compound; case; theory; remark; result
CHCHCCHO(a) → CHCHCCO(a) + H(a) on the Ru(10-15) facet; -; r2SCAN+rVV10//rev-vdW-DF2; the same calculation in rev-vdW-DF2 missed its lab check; E_a from the adsorbed reactant 0.73 eV
CH3C(CH)C(CH2)CH2(ads) → CH3C(C)C(CH2)CH2(ads) + H(ads) on Al-terminated RuAl(100); -; rev-vdW-DF2; this method missed its lab check; E_a from the adsorbed reactant 1.49 eV
hfac* → CF2C(O)CHC(CF3)O* + F* on the Cu(111) surface; hfac: hexafluoroacetylacetonate; optB88-vdW//rev-vdW-DF2; the same calculation in rev-vdW-DF2 missed its lab check; E_a from the adsorbed reactant 0.87 eV
reaction Al(CH3)* → Al* + CH3* on Al/Sc-terminated Al3Sc(111) precovered with 9.5 C per nm²; simulation cell of 1.16 nm² in the surface plane; rev-vdW-DF2; "this method missed its lab check on clean surfaces' barriers; the surface itself rearranges; the layer rearranges into a higher form than its reference, and a lower one may exist; the layer has a lower arrangement that the search missed; the barrier may be far too high, as the path may not begin at the reactant's lowest pose; may include a further rebuilding of the surface; the top lies below the separated reactants or products"; E_a from the adsorbed reactant 0.81 eV
the reaction Ir(EtCp)(CO)2* → Ir(EtCp)(CO)* + CO* on Ir(111); -; RPBE//rev-vdW-DF2; the top lies below the separated reactants or products; "E_a from the adsorbed reactant -0.22 eV; saddle-point energy with respect to the gaseous reactant -1.31 eV"
H-loss step CH3CNCH3* → CH3NCCH2* + H* on the ScSi(010) slab (Sc/Si-terminated, bulk cell edges c < a < b); -; RPBE//rev-vdW-DF2; the program warned about an electronic state; E_a from the adsorbed reactant 1.14 eV
surface reaction Ta(CH3)Cl2_ads → TaCl2_ads + CH3_ads on TaSi2(10-12), Si termination; -; optB88-vdW//rev-vdW-DF2; "the same calculation in rev-vdW-DF2 missed its lab check; the surface itself rearranges"; E_a from the adsorbed reactant 0.64 eV
CH2CHCH2(a) → CH2CHCH(a) + H(a) on the Co(0001) facet; -; optB88-vdW//rev-vdW-DF2; the same calculation in rev-vdW-DF2 missed its lab check; E_a from the adsorbed reactant 0.55 eV
Pt(111): cyclo[C(CH3)CH2CH2CH2CH2]* → cyclo[C(CH3)CH2CH2CH2CH]* + H*; -; RPBE//rev-vdW-DF2; -; E_a from the adsorbed reactant 0.62 eV
the reaction CH2NC* → CHNC* + H* on Ni-terminated δ-Ni2Si(100) (axes b < a < c); -; r2SCAN+rVV10//rev-vdW-DF2; the same calculation in rev-vdW-DF2 missed its lab check; E_a from the adsorbed reactant 0.83 eV
elementary step Rh(CH3)(PF3)2* → Rh(PF3)2* + CH3* on RhAl(110) with mixed Al/Rh termination; -; r2SCAN+rVV10//rev-vdW-DF2; the same calculation in rev-vdW-DF2 missed its lab check; E_a from the adsorbed reactant 0.10 eV
Mo(111): cyclo[C(CHCH)CHCHCHCHCH]* → cyclo[C(CHC)CHCHCHCHCH]* + H*; -; optB88-vdW//rev-vdW-DF2; the same calculation in rev-vdW-DF2 missed its lab check; E_a from the adsorbed reactant 0.43 eV
reaction Al(CH3)3* → Al(CH3)2* + CH3* on Al-terminated θ-CuAl2(001) precovered with 2.2 hfac per nm²; 1.83 nm² cell, hfac: hexafluoroacetylacetonate; r2SCAN+rVV10//rev-vdW-DF2; "the same calculation in rev-vdW-DF2 missed its lab check on clean surfaces' barriers; the layer rearranges into a lower form than its reference; the surface itself rearranges; counts from the reactant's rearranged layer; the search may have missed a lower arrangement of the layer"; E_a from the adsorbed reactant 0.41 eV
the reaction Rh(EtCp)* → Rh(cyclo[C(CHCH3)CHCHCHCH])* + H* on Rh(211); -; rev-vdW-DF2; this method missed its lab check; E_a from the adsorbed reactant 0.57 eV
reaction SiC* → C* + Si* on Si-terminated PtSi(011) (axes b < a < c); -; optB88-vdW//rev-vdW-DF2; the same calculation in rev-vdW-DF2 missed its lab check; E_a from the adsorbed reactant 1.27 eV
the reaction Ta(N(CH3)2)2(NH3)* → Ta(N(CH3)2)2(NH2)* + H* on N-terminated ε-TaN(10-11); -; RPBE//rev-vdW-DF2; -; E_a from the adsorbed reactant 0.72 eV